First-principles data

Q: What does rev-vdW-DF2 give for an ordered monolayer of the carboxylic acid C3H6O2 (R-COOH → RCOO* + ½ H2, R = ethyl) on unmodified iridium (111) (4.49 × 10¹⁴ molecules/cm², 2 per cell)?
A: The mean number of bonds to the surface is 2 per molecule and the mean bond length from the molecule's O to the surface's Ir is 2.11 Å.

Q: What does harmonic transition-state theory on RPBE//rev-vdW-DF2 give for the dissociation step *SiCl<sub>3</sub>CH<sub>3</sub> → *CH<sub>3</sub> + *SiCl<sub>3</sub> on the (0001) facet of Ti<sub>5</sub>Si<sub>3</sub> terminated by both Si and Ti (remark: the program warned about an electronic state; only an estimate, as no saddle converged; the reactant is unbound in this method, so this means little)?
A: The log10 of the forward rate constant in s⁻¹ (200 °C) is 9.5, the log10 of the forward rate constant in s⁻¹ (300 °C) is 10.1 and the log10 of the forward rate constant in s⁻¹ (400 °C) is 10.6.

Task: estimate the r²SCAN on r²SCAN+rVV10 geometries result for a C atom (in C2H5; bonded to 2 H and C, and to In of the surface) of the adsorbed product of the step ZnEt2 → ZnEt* + Et* on pristine InP (110) facet (surface concentration Γ = 0.68 nm⁻²) (remark: the product may have lower forms).
Answer: Bader charge of C (ground state) -0.30 e, Bader charge of C (with the core hole, counting its charge) -1.15 e and adsorbate's gain of Bader electrons with the core hole (which overstates the charge transfer) 0.44

Task: estimate the DFT-HSE06 result for Ga on Ge's site next to Ga on Ge's site in diamond-cubic Ge in Fd-3m (net spin 1 μB at charge -1 and 0 μB at charge -2) (remark: the pair isn't bound at some charges).
Answer: mass-weighted displacement ΔQ between the charge states (-1/-2) 1.86 amu^½ Å and largest displacement of an atom between the charge states (-1/-2) 0.08 Å

Task: estimate the r²SCAN+rVV10 result for antipolar orthorhombic (Pbca) Hf0.5Zr0.5O2 with La on 6.25% of the cation sites, compensating vacancies on 1.56% of the O sites and uncompensated vacancies on 1.56% of the O sites (stress-free, one quasi-random Hf15Zr15La2O62 cell) (remark: not checked against measurements).
Answer: shortest edge of the pseudocubic cell 5.031 Å, middle edge of the pseudocubic cell 5.103 Å and longest edge of the pseudocubic cell 5.266 Å

Task: estimate the r²SCAN on r²SCAN+rVV10 geometries result for an In atom (bonded to 3 C, and to O of the surface) of intact adsorbed InMe3 on bare anatase TiO2(101) (coverage 0.86 per nm²).
Answer: Bader charge of In (ground state) 1.29 e, Bader charge of In (with the core hole, counting its charge) 1.67 e and adsorbate's gain of Bader electrons with the core hole (which overstates the charge transfer) 0.16

Task: estimate the HISS result for the S-decorated V_O near the interface of SiO<sub>2</sub> on Si<sub>0.5</sub>Ge<sub>0.5</sub>(001) strained to match Si (at a depth of 0.3 Å in the Si<sub>0.5</sub>Ge<sub>0.5</sub> from interface 1) (remark: one site in one model; not checked against measurements).
Answer: binding energy (positive if bound) relative to a free S atom (charge 0 before and after) 4.89 eV, binding energy (positive if bound) relative to a free S atom (Fermi level at the VBM of Si0.5Ge0.5) 4.89 eV, binding energy (positive if bound) relative to a free S atom (Fermi level at mid-gap of Si0.5Ge0.5) 4.89 eV and binding energy (positive if bound) relative to a free S atom (Fermi level at the CBM of Si0.5Ge0.5) 4.89 eV

Q: What does DD-RSH-CAM give for H<sub>As</sub> in Al<sub>8</sub>SbAs<sub>7</sub> in F-43m, No. 216 (ordered alloy, 24g, Al×4 at 2.47 Å on average) (remark: a charge may not be stable)?
A: The transition level above valence band (0/-1) is 1.61 eV, the transition level below conduction band (0/-1) is 0.18 eV, the transition level above valence band (-1/-2) is 1.70 eV and the transition level below conduction band (-1/-2) is 0.08 eV.

Q: What does rev-vdW-DF2 give for the band of the antisymmetric deformation of CH3 bonded to Si (6 modes per cell) at the reacting site after the step O-H* + SiMe3(NMe2) → O-SiMe3* + HNMe2 on Si0.5Ge0.5(100), with OH on each dimer's Si and H on its Ge, on alternate sides of the row (1.2 nm² cell) (remark: one random arrangement of the alloy; the product may have lower forms)?
A: The harmonic wavenumber (intensity-weighted mean) is 1400 cm-1.

Task: estimate the DFT-r2SCAN result for an In atom (neighbours O at 2.13, 2.14, 2.14, 2.15, 2.21 and 2.45 Å; nearest metal Zn at 3.02 Å; 3.59 Å from the defect) at an O vacancy (charge +1; the missing O was bonded to 3 Ga; nearest metals Ga at 1.8 Å, Ga at 1.9 Å, Ga at 2.2 Å, Zn at 2.8 Å and Ga at 3.5 Å) in a-In–Ga–Zn–O with cation ratio In:Ga:Zn = 1:2:1 (remark: a learned potential made the glass; this form is never the stable one in HSE06).
Answer: net s spin on the atom (in its PAW sphere) 0.002 electrons, net p spin on the atom (in its PAW sphere) 0.002 electrons and net d spin on the atom (in its PAW sphere) 0.001 electrons

Task: estimate the DFT-HSE06 result for the H<sub>i</sub>–N<sub>O</sub> pair in monoclinic Ga<sub>2</sub>O<sub>3</sub> (on O bonded to 3 Ga at 1.87 Å on average, magnetization 0 μB per cell at charge +2 and 1 μB per cell at charge +1, not the lowest-energy form at charge +1) (remark: a lower electronic state was found; one charge is never the lowest (negative U); the pair isn't bound at some charges; from an extrapolated curve; such values missed their lab check).
Answer: relaxation energy (charge +1, from the geometry of charge +2) 4.04 eV and Huang Rhys factor (charge +1, from the geometry of charge +2) 110

Q: What does DFT-HSE06 give for Bi on Ga's site in zinc-blende GaSb in F-43m (remark: a charge may not be stable)?
A: The highest stable charge is 2 e.

Q: What does DD-PBE0 on HSE06 geometries give for Ni<sub>Hf</sub> in hafnon (HfSiO<sub>4</sub>) (charge 0, spin 1, about C1 symmetry, nucleus: O with 1 Si at 1.63 Å, 1 Hf at 2.06 Å and 1 Ni at 2.14 Å, 2.14 Å from the atom with the most spin) (remark: the sign means little, as η is near 1)?
A: The quadrupole coupling eQVzz/h of ¹⁷O is 3.34 MHz.

Q: What does PBEsol on HSE06 geometries give for the V<sub>B</sub>–O<sub>N</sub> pair in c-BN (charge +1, spin 3/2, about C3v symmetry, nucleus: O with 3 B at 1.55 Å, part of the defect, 2.81 Å from the atom with the most spin) (remark: a state with opposed spins is lower; not HSE06's ground state)?
A: The isotropic ¹⁷O hyperfine coupling a is -3.11 MHz, the axial ¹⁷O hyperfine coupling b (A∥ = a + 2b) is -2.83 MHz, the quadrupole coupling eQVzz/h of ¹⁷O is 6.35 MHz and the net spin on the atom (in its Voronoi cell) is 0.055 electrons.

Task: estimate the HSE06 ΔSCF on r²SCAN+rVV10 geometries result for a C atom (in CH3O3S; bonded to 3 H and S) of the adsorbed product of the step OH* + MeSO3H → O3SMe* + H2O on hydroxylated rutile SnO<sub>2</sub>(110) slab, 4.7 terminal OH and 4.7 μ-OH per nm² (surface concentration Γ = 0.78 nm⁻²) (remark: not checked against measurements; the product may have lower forms).
Answer: core-level C 1s binding-energy shift (relative to C bonded to 3 H and S in gaseous MeSO3H) -1.44 eV

Task: estimate the DFT-PBEsol result for the band of the antisymmetric Mo-Cl stretch of Cl bonded to Mo and W (one mode per cell) at the reacting site after the step MoCl5 → MoCl4* + Cl* on W(110) (clean) (A<sub>cell</sub> = 1.1 nm²) (remark: the product may have lower forms).
Answer: mean length of the stretching bonds 2.413 Å